DFT results

Q: What does HSE06 hybrid DFT give for the triclinic B6 Ba3 O16 Si2 (011) surface [P-1] (O termination above BO2, from the bulk band edges)?
A: The electron affinity χ is 0.38 eV.